Compound & Space group & Theory & Remark & Result \\
\hline
Pb2Tc3O8 & P2/m & HSE06 & - & net magnetic moment μ 0.0 μB per atom \\
Ca3Pm3TlCSbN & P4mm & r²SCAN & - & density ρ 6.10 g/cc; E_compound − E_competing phases 28 meV atom⁻¹; DOS at E_F 0.04 per eV per atom \\
Pb4Fe3InO4(BO3)4 & P-1 & r2SCAN+U+rVV10 & - & enthalpy of formation -2.0 eV atom⁻¹ \\
PdPtCu2 & Fm-3m & r²SCAN & - & net magnetic moment μ 0.0 μB per atom \\
MnCrBO4 & Pnma & LDA+U, by the generalised Bloch theorem & - & generalized Bloch theorem (GBT) stabilization energy of a spin spiral with respect to the lowest-energy collinear configuration 0.0 meV per magnetic atom \\
YPdGe & Pmmn & r²SCAN & - & net magnetic moment μ 0.0 μB per atom \\
As2TeSe2 & R-3m & rev-vdW-DF2 & - & cell volume per atom 25 Å³ per atom \\
SnGeO4 & P2/c & r2SCAN+rVV10 & - & net magnetic moment μ 0.0 μB per atom \\
Cu2CdGeTe4 & I-42m & r2SCAN+rVV10 & - & cell volume per atom 28 Å³ per atom \\
BaNiInO4 & Cc & r2SCAN+U & the magnetic order is undecided & largest atom-resolved magnetic moment 1.70 μ_B; magnetic polarization J 0.00 T; magnetic energy difference ΔE = E_other − E_FM (lowest-energy other order) 0.0 meV per magnetic atom \\
Ga2TaO5 & P-1 & r²SCAN & - & enthalpy of formation -2.4 eV atom⁻¹ \\
Sn2VO3(BO3) & P21 & r2SCAN+rVV10 & - & cell volume per atom 13 Å³ per atom \\
SrLuMgZr2N5 & R3m & r²SCAN & - & net magnetic moment μ 0.0 μB per atom \\
BiIn3Te6 & P21/m & r2SCAN+rVV10 & - & E_compound − E_competing phases 21 meV atom⁻¹ \\
HfTiMn3Si & P63mc & r²SCAN & - & bulk modulus B_0 108 GPa \\
CrMoF7 & P-1 & HSE06+D3 & the magnetic order is undecided & net magnetic moment μ 0.0 μB per atom \\